compound	case	functional	remark	Zn 2p3/2 XPS peak position on a binding-energy scale zeroed at the adsorbate-free surface's vacuum level and calibrated with one measured line [eV]
pristine surface of amorphous InGaZnO4	surface Zn atom (bonded to 3 O, and to Cl of the adsorbate; 1.5 Å below the adsorbate-free surface's top heavy atom; one of 2 alike) beside reacted SiMe3Cl (split into C3H9Si (on O) and Cl (on Zn)), adsorbate coverage of 0.86 per nm²	PBEsol ΔSCF on r²SCAN+rVV10 geometries	its lab check passed, but had no case like this; one small patch, and a learned potential made the glass; its calibration, in a metal, may not carry over; other products may be lower	1027.33
hydroxylated wurtzite ZnO(0001) (5.6 bridging OH/nm²)	surface Zn atom (bonded to 5 O; 1.2 Å below the adsorbate-free surface's top heavy atom; one of 2 alike) beside the adsorbed product of the step OH* + EtSH → SEt* + H2O, adsorbate coverage of 0.92 per nm²	r²SCAN ΔSCF on r²SCAN+rVV10 geometries	its lab check passed, but had no case like this; the slab has an unscreened polarization field; the slab's own field lowers the top's lines by roughly 0.2 eV against the substrate's; its calibration, in a metal, may not carry over; the product may have lower forms	1024.22